First-principles data

According to DFT-PBEsol, Co substituting for Pt in HfPtNi4 [F-43m] (1 in 4) has a spin polarization near EF of -14.91 %, a total magnetization of the cell of 2.406 μB and a maximum atom-resolved spin moment of 1.649 μB. According to DFT-r2SCAN, the (110) face of Heusler MnCu2In (8.6 Å slab) (remark: doubtful) has a spin polarization near EF of -24.72 %. According to DFT-PBEsol, a Sb_In center in Cu3Au-type Ni3In (1/8 substitution) (remark: doubtful: the average over energy may be far from the value at the Fermi level itself, and can even change the other way) has a spin polarization near EF of -20.49 %. According to DFT-r2SCAN, Zn substituting for Al (site 2 of 2) in TaCo4Al3 [I4/mmm] (1 in 12) (remark: doubtful) has a spin polarization near EF of 29.08 % and a total magnetization of the cell of 9.292 μB. At the DFT-PBEsol level, rock-salt cobalt(II) oxide (remark: doubtful) shows a spin polarization near EF of -65.58 %, a c11 of 197.7 GPa and a c12 of 142.1 GPa. As measured, it has a C11 of 261.23 GPa (single crystal, 298 K) and a C12 of 146.99 GPa (single crystal, 298 K). According to rVV10, VTe5 [Cmcm] (remark: doubtful) has a spin polarization near EF of 42.84 %. According to DFT-PBEsol, KLaFe2O6 [P4/mmm] (remark: doubtful) has a spin polarization near EF of -32.57 %. At the DFT-r2SCAN level, a v_Ni^{0} center in PtPdNi4 [F-43m] (24 atoms per supercell) shows a spin polarization near EF of -75.28 % and a maximum atom-resolved spin moment of 0.975 μB. At the DFT-r2SCAN level, a neutral Cu interstitial in Fr2AgF6 [Fm-3m] (36-atom cell) shows a spin polarization near EF of 96.69 %. At the DFT-HSE06 level, the (110) surface of MnCu2Ga [Fm-3m] (8.3 Å film) (remark: doubtful) shows a spin polarization near EF of -18.54 %. According to OFR2, a Mn_V center in Cs2KVCl6 [Fm-3m] (1/4 substitution) has a spin polarization near EF of 100 %, a total magnetization of the cell of 9.998 μB and a maximum atom-resolved spin moment of 4.024 μB. According to HSE06+D3(BJ), a freestanding sheet of NiI3 [R-3] (1 layer thick) has a spin polarization near EF of 94.39 % and a maximum atom-resolved spin moment of 1.345 μB.